* Al3GaN4 (P3m1), +4.5% shear strain between [1-100] and [0001]: DFT (PBE) average nearest-neighbor distance ⟨d<sub>NN</sub>⟩ 1.909 Å, shortest N–neighbor distance in the first coordination shell 1.900 Å, first-shell N bond distance (max.) 1.989 Å
* Hf3ZrS8 (P-4m2): DFT (PBE) average volume per atom 20.5 A^3/atom
* Ti2WNbO8 (P2/m, No. 10): PET-OMAD-S (machine-learned potential) lowest zone-center optical phonon frequency (negative if imaginary) 89.34 cm-1
* SnSiMoO<sub>6</sub> (R3, #146): rev-vdW-DF2 theoretical band-gap energy 0.00 eV
* Mg<sub>2</sub>Cd<sub>2</sub>Te<sub>3</sub>Se (C2, #5), -0.5% biaxial strain parallel to (001): DFT (PBEsol) average volume per atom 31.9 A^3/atom
* YGa<sub>2</sub>AlN<sub>4</sub> (Pm, #6), uniaxial [100] strain of -0.8%: PET-OMat-S (machine-learned potential) average volume per atom 12.9 A^3/atom
* YTaO4 (P-4m2), at 2 GPa: DFT (PBEsol) cell length a 3.538 Å, c 5.311 Å, ρ<sub>calc</sub> 8.338 g/cm³, average nearest-neighbor distance ⟨d<sub>NN</sub>⟩ 2.089 Å, shortest O–neighbor distance in the first coordination shell 2.014 Å, first-shell O bond distance (max.) 2.541 Å [expt.: YTaO4 (phase not stated) at ambient pressure: density 7.5 g/cm³ (Nb-activated phosphor)]
* potassium hexafluoropalladate(IV) (Fm-3m, #225): SevenNet-0+D3(BJ) (machine-learned potential) heat of formation -2.10 eV atom⁻¹ [expt.: K2PdF6 (phase not stated): formation enthalpy -2040 kJ/mol (298 K)]
* W3MoS4Se4 (P3m1), -2% biaxial strain in the (0001) plane: GFN1-xTB (tight binding) average volume per atom 17.4 A^3/atom
* MgCr<sub>2</sub>Ni<sub>4</sub>Ge<sub>6</sub> (Cmmm, #65): DFT (PBE) average volume per atom 14.1 A^3/atom
* CrZr2N3 (I4/mmm): r2SCAN meta-GGA (remark: doubtful: it includes the strain energy of another functional's geometry) heat of formation -1.57 eV atom⁻¹
* PbSi5Ge4C2 (Cm), +1% biaxial strain in the (001) plane: r2SCAN meta-GGA first-shell Pb bond distance (max.) 2.661 Å, strain perpendicular to the (001) plane -0.420 %
* Cs2CuScCl6 (P-3m1), -1.5% biaxial strain in the (11-20) plane: B3LYP theoretical band-gap energy 3.80 eV
* GdGaAl<sub>2</sub>O<sub>6</sub> (Cm, #8): DFT (PBEsol) ρ<sub>calc</sub> 5.552 g/cm³, average nearest-neighbor distance ⟨d<sub>NN</sub>⟩ 1.860 Å, cell length a 13.82 Å, lattice parameter b 3.001 Å, c 5.712 Å, conventional-cell β 107.9 °
* Bi<sub>2</sub>Sb<sub>2</sub>Se<sub>3</sub>Te<sub>3</sub> (Cm, #8): HSE06@PBE theoretical band-gap energy 0.50 eV
* CdMnSSe (Cm, #8), [010], [001] shear strain component = +3.6%: r2SCAN meta-GGA theoretical band-gap energy 1.60 eV